Calculated properties

compound  symmetry  system  method  remark  result
NbN  P-6m2  Sb migration by the vacancy mechanism, on N's site, paired with a vacancy of N  optB86b-vdW on r2SCAN geometries  not checked against measurements; a structure wasn't relaxed in its final electronic state; activation energies built on it missed their lab check  in-plane migration barrier, (001) plane 3.91 eV; upper limit on the migration energy for diffusion in all three dimensions 4.98 eV; highest saddle-point energy for solute jumps, relative to the most stable solute–vacancy pair 3.91 eV
periclase (magnesium oxide)  -  N–N defect pair (N_O–N_O), charge +3, C2v symmetry, atom: the other of the defect's two N, with 1 N and 4 Mg as neighbours  DFT-r2SCAN  -  Einstein wavenumber ν̃_E in the stiffest direction with the remaining atoms held fixed 1290 cm⁻¹; Einstein-oscillator wavenumber ν̃_E for one atom vibrating along its second-stiffest axis in an otherwise rigid lattice 617 cm⁻¹; Einstein wavenumber along the softest principal axis (all other atoms fixed) 345 cm⁻¹
beta-silicon nitride  -  Ir-for-Si substitution (Ir_Si), defects of charge +1 at 1 × 10²⁰ cm⁻³, no scattering by free electrons or holes  HSE06 (partly with r2SCAN force constants) + T-matrix and Boltzmann transport  the same calculation in r2SCAN missed its lab check on dopants that give free carriers; the defect's scattering is probably a little low; this method makes the pure crystal's conductivity far too high  phonon thermal conductivity normal to the c-axis at 300 K 40.0 W/m-K; lattice contribution to the thermal conductivity in the c direction at 300 K 76.7 W/m-K
exit-channel complex of the gas-phase protolysis Mo(N(CH3)2)4 + HI ⟶ Mo(N(CH3)2)3I + HN(CH3)2  -  S = 0  r2SCAN-D4//ωB97X-D3(BJ)  not checked against measurements  enthalpy relative to the separated reactants at 298 K -111.6 kJ/mol
titanium adatom on tantalum (100)  -  -  transition-state theory on PBEsol with r2SCAN+rVV10's prefactor  the same calculation in r2SCAN+rVV10 missed its lab check on barriers  per-path rate constant for hopping in the lowest-barrier direction at 25 °C 17000 s⁻¹; per-path rate constant for hopping in the lowest-barrier direction at 100 °C 840000 s⁻¹; per-path rate constant for hopping in the lowest-barrier direction at 250 °C 6.9e+07 s⁻¹; per-path rate constant for hopping in the lowest-barrier direction at 400 °C 8e+08 s⁻¹
La diffusion along the coincidence interface of Rh(111) with Al-terminated α-Al2O3(0001)  -  matched at 3:1 surface cells, rotated by 30°, Al2O3 strained by -2.2% and -2.2%  RPBE  the same calculation in r2SCAN missed its lab check; an idealized interface; the cell's two interfaces act on each other across the thin layer  energy of substitutional La above the most favourable La configuration there 0.61 eV; relative energy of the substitutional La–vacancy pair on Rh sites, referenced to the most stable La state there 0.00 eV
gaseous BFI2  -  name: fluorodiiodoborane  binary-encounter-Bethe (BEB) theory on G0W0 levels//ωB97X-D3(BJ)  not checked against measurements  10 eV total electron ionisation (EI) cross-section 0.0180 Å²; 12 eV total electron ionisation (EI) cross-section 1.09 Å²; 15 eV total electron ionisation (EI) cross-section 3.34 Å²; 20 eV total electron ionisation (EI) cross-section 6.46 Å²; 30 eV total electron ionisation (EI) cross-section 10.4 Å²; 50 eV total electron ionisation (EI) cross-section 12.9 Å²
CdS  F-43m  in shear on (111) along [1-10], other stresses relaxed  RPBE  -  true (Cauchy) shear stress when sheared by 21% 2.20 GPa; true (Cauchy) shear stress when sheared by 24.5% 2.44 GPa; true (Cauchy) shear stress when sheared by 28% 2.63 GPa; true (Cauchy) shear stress when sheared by 31.5% 2.77 GPa; true (Cauchy) shear stress when sheared by 35% 2.87 GPa; true (Cauchy) shear stress when sheared by 38.5% 2.85 GPa